Ti5Ni3 (space group P4/mmm), -2.4% biaxial strain in the (001) plane by MEAM (force field) -> strain-induced change in total energy 7.284 meV/atom, average in-plane stress (tensile positive) -3.420 GPa